crystal  system  method  remark  ¹⁷O quadrupole coupling constant (C_Q) [MHz]
amorphous InGaZnO$_4$ quenched at 3 K/ps  O atom (bonded to 1 In, 2 Ga and 1 Zn; 3.81 Å from the defect) at interstitial H (charge -1; as a hydroxyl; nearest metals Zn at 2.4 Å, Ga at 2.5 Å, In at 2.6 Å, In at 2.7 Å and Zn at 3.0 Å)  LAK on r²SCAN geometries  such values missed their lab check; a learned potential made the glass; it may ionize in a larger cell; metals trap two of the electrons, and in HSE06 such forms are almost never as stable as charge +1; includes a lasting rearrangement of the glass  2.99
amorphous oxide with a metal composition of In:Ga:Zn = 1:3:6  O atom (bonded to 1 In, 1 Ga and 2 Zn; 3.12 Å from the defect) at an O vacancy holding one H (charge +1; as H on metal; the missing O was bonded to 1 In and 2 Zn; nearest metals Zn at 1.9 Å, In at 2.1 Å, Zn at 2.4 Å, Zn at 3.0 Å and Zn at 3.0 Å)  LAK on r²SCAN geometries  such values missed their lab check; a learned potential made the glass  -2.27